First-principles data

According to r2SCAN with semicore states, an O atom (bonded to 1 In, 1 Ga and 1 Zn at 1.92 to 2.10 Å) in amorphous InGaZnO4 (cooled at 3 K/ps) (defect-free, quenched sample 3) (remark: such values missed their lab check; a learned potential made the glass; the sign means little, as η is near 1) has a quadrupole coupling C_Q of ¹⁷O of 3.42 MHz.
According to PBE0-D3(BJ)/SMD//B3LYP-D4, acidic Si–C hydrolysis (cluster: SiF3-CH3, model for: low-k SiCOH, etchant: aq. H3O⁺) (microsolvated by 2 extra waters, 1 mol/L etchant, associative route) (remark: this method missed its lab check; probably too high, as the hydronium must stay beside the bond) has a Gibbs energy barrier at 25 °C (largest rise from the reactants or any minimum reached first) of 181.2 kJ/mol and a log10 of the Eyring rate per bond in s⁻¹ (25 °C, 1 mol/L of etchant) of -19.0.
At the harmonic transition-state theory on RPBE//rev-vdW-DF2 level, the reaction Ni(CH3N(CH3)CHCH(CH3)O)* → Ni* + CH3N(CH3)CHCH(CH3)O* on Ni/Si-terminated NiSi(111) shows a log10 of the forward rate constant in s⁻¹ (200 °C) of 6.3, a log10 of the forward rate constant in s⁻¹ (300 °C) of 7.7, a log10 of the forward rate constant in s⁻¹ (400 °C) of 8.6 and a log10 of the backward rate constant in s⁻¹ (300 °C, per site at unit coverages) of 9.4.
According to r2SCAN+rVV10, Cu at the Ge position in α-GeSe (Pnma) has a distance from the Cu atom to its nearest neighbour, Se (charge -1) of 2.30 Å and a displacement of the Cu atom from the lattice site (charge -1) of 1.01 Å.
At the transition-state theory on optB88-vdW//r2SCAN+rVV10 level, tetrakis(tert-butoxo)hafnium adsorbed on a full inhibitor layer of aniline (bound by aniline + OH* → C6H6N* + H2O; 4.2 per nm²), less one molecule per cell, on amorphous HfO2 surface with an OH density of 6.7 nm⁻² (lateral cell area: 1.19 nm²) (remark: not checked against measurements; crowded by its periodic images; one patch of a glass that a learned potential made; with estimated vibrations) shows a Arrhenius activation energy of molecular desorption (250 °C) of 1.40 eV, a log10 of the rate constant of molecular desorption in s⁻¹ (150 °C) of 4.1, a log10 of the rate constant of molecular desorption in s⁻¹ (250 °C) of 7.3 and a log10 of the rate constant of molecular desorption in s⁻¹ (350 °C) of 9.5.
According to GGA-PBEsol, migration of the Zn interstitial in zinc-blende Si0.5Ge0.5 (an ordered alloy, path: the lowest for long-range travel, charge +2) (remark: a rival form or path lies close; not checked against measurements) has a lowest principal value of the saddle's elastic dipole less the ground state's orientation average (positive if it expands the crystal) of 0.6 eV, a middle principal value of the saddle's elastic dipole less the ground state's orientation average (positive if it expands the crystal) of 2.4 eV and a highest principal value of the saddle's elastic dipole less the ground state's orientation average (positive if it expands the crystal) of 2.4 eV.
According to r2SCAN meta-GGA, an Ru(0001)/a-TaN/Ru(0001) sandwich with a roughly 10 Å melt-quenched TaN layer between hcp Ru electrodes (best of 3 small samples by total energy, bottom/middle/top order, close-packed rows ∥ close-packed rows) (remark: this method missed its lab check; a learned potential made the glass) has a rigid work of separation (at the weakest rigid cut) of 4.64 J/m², a relaxed work of separation (at the weakest rigid cut) of 3.25 J/m², a rigid work of separation (between the lower Ru and the TaN) of 4.74 J/m² and a rigid work of separation (between the TaN and the upper Ru) of 5.67 J/m².
At the ωB97M-V//ωB97X-D3(BJ) level, gaseous Sn(tBu) (name: (tert-butyl)tin) shows a Sn 5p share of the orbital emptied by vertical ionization of 96 % and a root-mean-square radius of the orbital emptied by vertical ionization of 1.9 Å.
According to r2SCAN-D4/SMD//B3LYP-D4 with 12 explicit outer waters, the aqueous-phase ligand substitution [Cd(H2O)7]²⁺ + H3SiO4⁻ → [Cd(H3SiO4)(H2O)5]⁺ + 2 H2O (ligand, in any protonation state: silicate) (remark: the same calculation in ωB97M-V/SMD missed its lab check; the method's mean absolute error on like measurements is 1.9 log units) has a log10 of the binding constant at 25 °C of 3.0.
At the HSE06 + Boltzmann transport with a constant mean free path level, KHgAs (potassium mercury arsenide) (P6_3/mmc) (r2SCAN-optimized geometry) (remark: not checked against measurements; without dispersion, so weakly bound layers or chains may lie too far apart; its Fermi surface is small, so slight doping could change this greatly; it has a gap, or nearly one, in some functional, so may be no metal) shows a transverse orbital magnetoresistance Δρ/ρ (averaged over three axes, with field times mean free path at 100 T nm) of 9.4 %, a transverse orbital magnetoresistance Δρ/ρ (averaged over three axes, with field times mean free path at 1000 T nm) of 380 %, a longitudinal orbital magnetoresistance Δρ/ρ (averaged over three axes, with field times mean free path at 100 T nm) of 1.3 % and a longitudinal orbital magnetoresistance Δρ/ρ (averaged over three axes, with field times mean free path at 1000 T nm) of 7.8 %.
At the scalar-relativistic CCSD(T) level, a single gas-phase pair of neutral B and Xe atoms (ΔE = E_pair − ΣE_atom, lowest electronic state identified) (remark: not checked against measurements; less sure, as one determinant describes the pair poorly) shows an interaction energy (0.2 Å apart) of 5207.4 eV and an interaction energy (0.7 Å apart) of 225.1 eV.
At the ωB97X-D3(BJ) level, gaseous BCl(NH3) (name: amminechloroboron) shows a B-Cl distance of 1.815 Å, a B-N distance of 1.696 Å and a Cl-B-N angle of 99 degrees.
According to PBEsol ΔSCF on r2SCAN+rVV10 geometries, a surface Mo atom (bonded to 10 Mo, and to B of the adsorbate; level with the adsorbate-free surface's top heavy atom; one of 2 alike) beside reacted BCl3 (split into BCl (on Mo) and 2 × Cl (on Mo)) on clean Mo(110) (surface coverage 0.89 nm⁻²) (remark: its lab check passed, but had no case like this; other products may be lower) has a core-level Mo 3d5/2 binding energy (from the Fermi level, calibrated to one measured line) of 227.64 eV and a core-level Mo 3d5/2 binding-energy shift (relative to the substrate's own line) of -0.26 eV.
At the ωB97M-V/C-PCM//B3LYP-D4 level, the cleavage of the Ga–O bond by aqueous F⁻ in the GaF2(H2O)-OGa(OH)2(H2O) cluster model of Ga2O3 (3 additional explicit waters, etchant concentration 1 mol/L, via initial coordination of the entering group to the metal) (remark: this method missed its lab check; the change with temperature is unreliable; the metal has fewer neighbors than in many solids, so may react far more easily than its film; the metal may hold too few waters; ωB97M-V's barriers on metals are below measured ones; forms with a further bridge, which can be much lower, were left out) shows a log10 of the Eyring rate per bond in s⁻¹ (80 °C, 1 mol/L of etchant) of 7.5.
According to r2SCAN meta-GGA, Si3Ge (P-4m2) containing 1.5×10²¹ B atoms/cm³ in place of 12.5% of the Ge atoms (ordered alloy, periodically repeated neutral dopants, lattice constants fixed at the undoped r2SCAN values, no SOC) (remark: the same calculation in HSE06 missed its lab check) has a calculated change in the band gap on doping (between the host-like band edges) of 0.008 eV.
According to r2SCAN-D4/SMD//B3LYP-D4, the wet-chemical oxidation of SiGe by aqueous peracetic acid as modeled at the Si-H bond of the SiH2(GeH3)-H cluster (stepwise oxidative pathway, 1 M etchant, 3 added explicit waters) (remark: this method missed its lab check) has a Gibbs energy barrier at 25 °C (largest rise from the reactants or any minimum reached first) of 85.2 kJ/mol and a log10 of the Eyring rate per bond in s⁻¹ (25 °C, 1 mol/L of etchant) of -2.1.
According to HSE06//r2SCAN+rVV10, the removal of one surface atom as SiF(g) on Si(110) with one H on every top Si atom after H→F exchange of 4.8 per nm² (lateral cell area of 1.25 nm²) (remark: not checked against measurements; an upper bound) has a removal energy (at the easiest site found, with any ligands taken from the surface) of 5.45 eV.
According to rev-vdW-DF2, an ordered monolayer of the thiol C8H18S (R-SH → RS* + ½ H2, R = octyl) on clean Au(111) (Γ = 4.58 molecules nm⁻², 1/cell) (remark: not checked against measurements; without the metal adatoms that real thiolates bind; without the herringbone reconstruction) has a reaction energy per molecule (from the uncoated surface and the gas, negative if favourable) of -1.17 eV and a reaction energy per area (from the uncoated surface and the gas, negative if favourable) of -5.4 eV/nm².
At the r2SCAN+rVV10 level, an N atom (bonded to 2 C, and to Cu of the surface) of intact adsorbed imidazole on bare Cu(111) (coverage 1.14 per nm²) shows a shortest bond length N-C of 1.32 Å, a longest bond length N-C of 1.38 Å, a bond length N-Cu (to the surface) of 2.01 Å and a height above the adsorbate-free surface's top heavy atom of 2.2 Å.
According to r2SCAN meta-GGA, an O atom (bonded to 3 In and 1 Zn at 2.00 to 2.31 Å) in amorphous In-Ga-Zn oxide (In:Ga:Zn = 2:1:1) (defect-free, quenched sample 2) (remark: such values missed their lab check; a learned potential made the glass) has a quadrupole coupling C_Q of ¹⁷O of -1.74 MHz and a field-gradient asymmetry η of 0.46.
According to DD-RSH-CAM, Pt in an interstitial position in ordered Ge0.25Si0.75 (P-4m2) (alloy with ordered site occupancies) (remark: a lower state may be missing; a further charge may be stable; this method missed its lab check) has an only stable charge of 0.00 e.
At the r2SCAN meta-GGA level, Zr in an interstitial position in BN (F-43m) (at the global minimum of its migration energy profile) (remark: not checked against measurements) shows a relaxation volume (charge +2, Fermi level at the valence band top) of 27.5 Å³ and a relaxation volume (charge +2, Fermi level at the conduction band bottom) of 28.6 Å³.
At the binary-encounter-Bethe (BEB) theory on Hartree-Fock orbitals with an ωB97M-V threshold level, gaseous Hf(OMe)4(NCMe) (name: (acetonitrile)tetramethoxohafnium) (remark: not checked against measurements; Hartree-Fock's electronic state may differ from DFT's) shows an electron-impact ionization rate coefficient (Maxwellian electrons, kT = 2 eV) of 5.8e-16 m³/s, an electron-impact ionization rate coefficient (Maxwellian electrons, kT = 3 eV) of 4.7e-15 m³/s, an electron-impact ionization rate coefficient (Maxwellian electrons, kT = 5 eV) of 3.1e-14 m³/s and an electron-impact ionization rate coefficient (Maxwellian electrons, kT = 10 eV) of 1.7e-13 m³/s.
At the r2SCAN+rVV10 level, a surface In atom (bonded to 6 O; 1.1 Å below the surface's top heavy atom; one of 3 alike) of C-type (bixbyite) In2O3(111) without adsorbates shows a shortest bond length In-O of 2.14 Å and a longest bond length In-O of 2.36 Å.